With PBEsol + dilute-defect thermodynamics, we obtain for IrSi (Pnma) (Si-rich by 0.2 at.%) (remark: the same calculation in r2SCAN missed its lab check on diffusion in compounds; the perfect crystal would probably distort at 0 K; a lower path may exist; the crystal distorts easily, so it may depend on the cell; may not be converged with the cell's size) a sum of effective vacancy formation and migration energies for Ir vacancy diffusion along b at 300 °C of 3.26 eV, an Arrhenius activation energy of Db for the Si antisite-vacancy pair at 300 °C, including defect formation and migration of 2.65 eV and a Q_eff for b-axis diffusion via divacancies at 300 °C, E_f + Em of 4.77 eV.